cubic Ba2LaRuS6 (space group Fm-3m) by PBEsol (remark: not the ground state) -> magnetization M 0.27 μB per atom
monoclinic Zr2VTe6 (space group C2/m) by HSE06+D3(BJ) -> magnetization M 0.20 μB per atom
tetragonal IrCo2Pt (space group P4/nmm), (1 0 0) facet, film thickness 7.4 Å by r²SCAN -> magnetization M 1.28 μB per atom
monoclinic LiCrGe2O6 (space group C2/c), (0 0 1) facet, film thickness 5.1 Å by PBEsol -> magnetization M 0.30 μB per atom
tetragonal MnFe3PtNi3 (space group P4mm) by HSE06 -> magnetization M 2.06 μB per atom
hexagonal Mn4AlSnC2 (space group P-6m2), (11-20) facet, film thickness 4.4 Å by PBEsol (remark: not the ground state) -> magnetization M 1.04 μB per atom
orthorhombic CoPt5 (space group Cmmm) by LDA -> magnetization M 0.52 μB per atom
hexagonal TaFeAs (space group P-62m) by MGGAC -> magnetization M 0.62 μB per atom